r2SCAN+rVV10 gives 8-formula-unit perovskite CaTiO3 supercell with 4 K for Ca and 4 Ta for Ti (one SQS realization, zero-stress geometry, s.g. P1) (remark: not checked against measurements) a mean bond length of Ta of 1.979 Å, a shortest bond of Ta of 1.950 Å, an effective coordination number of Ta of 6, a largest displacement of Ta from its ideal site of 0.05 Å and a largest displacement of O from its ideal site of 0.46 Å.